Calculated properties

rev-vdW-DF2//r²SCAN+rVV10 gives the reaction O-H* + MoF6 → O-MoF5* + HF on rutile SnO2(110) terminated by 4.7 terminal and 4.7 bridging OH groups per nm² (lateral cell area: 1.29 nm²) (remark: r2SCAN+rVV10 missed its lab check on barriers; a lower path may exist; a proton moves first, over the path's highest saddle; sensitive to the slab's thickness) a transition-state energy of a proton's move on adsorption (relative to the separated reactants) of -0.10 eV. optB88-vdW//r²SCAN+rVV10 gives the reaction MoOCl4 → MoOCl3* + Cl* on OH-terminated amorphous HfO2 (6.7 OH nm⁻²) (lateral cell area: 1.19 nm²) (remark: r2SCAN+rVV10 missed its lab check on barriers; a lower path may exist; a proton moves first, over the path's highest saddle; one patch of a glass that a learned potential made) a transition-state energy of a proton's move on adsorption (relative to the separated reactants) of -0.47 eV.